Computed values

Si (Fd-3m), interstitial La at the Lomer edge dislocation, Burgers vector 1/2⟨110⟩, line along ⟨110⟩, glide plane (001), core structure: 5/7 ring, one defect per 15.4 Å of line
functional: HSE06 on r²SCAN geometries
remark: the same calculation in r2SCAN missed its lab check; the clean core has a lower form, which was corrected for; the crystal between the cell's cores is strongly sheared
dislocation binding energy of the defect with charge +1, positive if attractive: 3.95 eV
dislocation binding energy of the defect with charge 0, positive if attractive: 3.91 eV
dislocation binding energy of the defect with charge -1, positive if attractive: 4.10 eV

tungsten (Im-3m, no. 229), substitutional Sb on the W site at the 1/2⟨111⟩ screw dislocation, 1/2⟨111⟩ dislocation, line along ⟨111⟩, one defect every 8.2 Å along the dislocation
functional: RPBE on PBEsol geometries
remark: the same calculation in r2SCAN missed its lab check
defect–dislocation binding energy, positive for attraction: 0.97 eV

ruthenium metal (P6_3/mmc, no. 194), Ar substituting for Ru at the basal ⟨a⟩ edge dislocation, dislocation with 1/3⟨11-20⟩ Burgers vector on the (0001) slip plane, line parallel to ⟨1-100⟩, supercell length 9.3 Å per defect along the line
functional: r²SCAN on PBEsol geometries
remark: this method missed its lab check in other metals
defect–dislocation binding energy, positive for attraction: 3.92 eV

gallium(III) arsenide (F-43m, no. 216), interstitial copper at the 90° Shockley partial with an arsenic core, Burgers vector 1/6⟨112⟩, line along ⟨110⟩, glide plane (111), core structure: glide set, with the double-period reconstruction, one defect per 16.0 Å of line
functional: r2SCAN meta-GGA
remark: this method missed its lab check in Si; includes the potential of a charged line, which depends on the cell
dislocation binding energy with the Fermi level at the middle of the band gap, positive if attractive, defect charge +1 in the bulk and -1 at the dislocation core: 1.13 eV
dislocation binding energy of the defect with charge +1, positive if attractive: 0.21 eV

molybdenum (Im-3m, no. 229), substitutional S on the Mo site at the 1/2⟨111⟩ screw dislocation, 1/2⟨111⟩ dislocation, line along ⟨111⟩, one defect every 8.1 Å along the dislocation
functional: r²SCAN on PBEsol geometries
remark: this method missed its lab check in other metals
defect–dislocation binding energy, positive for attraction: 1.26 eV

copper (Fm-3m, no. 225), O_i at the pure edge dislocation, b = (1/2)⟨110⟩,, Burgers vector b = 1/2⟨110⟩, ξ = ⟨112⟩, glide on (111), linear defect density of 1 per 8.7 Å
functional: r²SCAN on PBEsol geometries
remark: this method missed its lab check
defect–dislocation binding energy, positive for attraction: 0.60 eV

silicon carbide (P6_3mc, no. 186), Si interstitial at the C-core 90° basal Shockley partial dislocation, 4H polytype, Burgers vector 1/3⟨1-100⟩, line along ⟨11-20⟩, glide plane (0001), core structure: glide set, with the double-period reconstruction, one defect per 12.3 Å of line
functional: dielectric-dependent r²SCAN hybrid on r²SCAN geometries
remark: the same calculation in r2SCAN missed its lab check in Si
dislocation binding energy with the Fermi level at the middle of the band gap, positive if attractive, defect charge +2 in the bulk and +1 at the dislocation core: 5.60 eV

rhodium metal (Fm-3m, no. 225), substitutional Au on the Rh site at the 1/2⟨110⟩ 60° dislocation, Burgers vector b = 1/2⟨110⟩, ξ = ⟨110⟩, glide on (111), linear defect density of 1 per 8.0 Å
functional: r²SCAN on PBEsol geometries
remark: this method missed its lab check in other metals
defect–dislocation binding energy, positive for attraction: 0.47 eV

Ir (Fm-3m), Ar on Ir's site at the 1/2⟨110⟩ edge dislocation, Burgers vector 1/2⟨110⟩, line along ⟨112⟩, glide plane (111), one defect per 9.4 Å of line
functional: DFT (PBEsol)
remark: the same calculation in r2SCAN missed its lab check in other metals; the core shifts or is rebuilt, so it depends on the defects' spacing
defect–dislocation binding energy, positive for attraction: 2.89 eV

germanium (Fd-3m, no. 227), 90° Shockley partial dislocation with an Cu interstitial, Burgers vector 1/6⟨112⟩, line along ⟨110⟩, glide plane (111), core structure: glide set, with the double-period reconstruction, one defect per 16.1 Å of line
functional: r2SCAN meta-GGA
remark: this method missed its lab check in Si
dislocation binding energy with the Fermi level at the middle of the band gap, positive if attractive, defect charge +1 in the bulk and -1 at the dislocation core: 0.49 eV
dislocation binding energy of the defect with charge +1, positive if attractive: 0.46 eV

gallium(III) nitride (P6_3mc, no. 186), Mg interstitial at a threading edge dislocation, Burgers vector 1/3⟨11-20⟩, line along [0001], glide plane (1-100), core structure: 5/7 ring, one defect per 10.4 Å of line
functional: r2SCAN meta-GGA
remark: this method missed its lab check in Si; the core shifts or is rebuilt, so it depends on the defects' spacing
binding energy to the dislocation, positive if they attract, Fermi level 51% of the way up the gap, charge 0 at the core and +2 in the bulk: 4.42 eV
dislocation binding energy of the defect with charge +2, positive if attractive: 3.52 eV